Computed values

DFT-PBE run on LiNiCdIn intermetallic (F-43m) finished: volume = 16.3 Å³ per atom
PET-OMat-S+D3(BJ) (machine-learned potential) run on TiBrCl (P4/nmm) finished: lowest optical phonon at the zone centre (negative if imaginary) = 35.18 cm⁻¹
hybrid DFT (HSE06) run on Hg4Te3Se (P-43m) finished: calculated band gap = 0.00 eV
DFT-PBEsol run on copper arsenide Cu2As (P4/nmm), (1 0 0)-oriented surface, 3.8 Å film finished: density of states within about 0.2 eV of the Fermi level = 0.860 states/eV per atom
DFT-PBEsol run on magnesium zinc oxide Mg5ZnO6 (C2/m) finished: volume = 9.4 Å³ per atom
DFT (LDA) run on β-Si3N4 (P63/m), (0001) surface, 4.4 Å film finished: ionization energy = 6.26 eV
DFT (r2SCAN) run on potassium fluoride KF, (001) surface slab, about 14 Å thick, with Ag for the outermost K finished: ionization energy = 6.35 eV
PET-OMat-S (machine-learned potential) run on hafnium vanadium oxide HfVO4 (Pc) finished: lowest optical phonon at the zone centre (negative if imaginary) = 121.1 cm⁻¹
DFT (LDA) run on indium gallium telluride In2GaTe3 (Immm) finished: formation energy = -0.29 eV per atom
rev-vdW-DF2 run on SnGeSe2 (P2_1/m), two-dimensional (2D) nanosheet, 2 layers finished: cleavage energy = 0.45 J/m²
PBE+D3(BJ) run on W2Se3Te (P3m1), neutral Se-on-W antisite (next to 6 Se), 24-atom cell finished: net spin moment of the cell = 0.100 μB, largest spin moment on one atom = 0.042 μB
hybrid DFT (HSE06) run on TiSiC2(11-20) surface (P3m1), 8.1 Å film finished: electron affinity = 2.90 eV
PET-OMat-S (machine-learned potential) run on Ti2TaNbRu4 (P4/mmm), neutral Ru-on-Ta antisite, 32-atom cell, from the pure elements finished: formation energy = 1.02 eV
PBE+D3(BJ) run on W2S3Se (P3m1), neutral selenium antisite on the sulfur site (site 2 of 3), 24-atom cell, from the pure elements finished: formation energy = 0.61 eV
DFT-PBEsol run on HfZrZn intermetallic (I4mm), (1 1 0)-oriented surface, 11.4 Å film finished: mean distance to the nearest neighbour = 2.819 Å, distance between the film's outermost nuclei = 9.412 Å, shortest distance between two atoms = 2.755 Å
DFT-PBE run on IrPtGe2 (Pmc21), (010) surface, 12.5 Å film finished: surface energy = 1.60 J/m²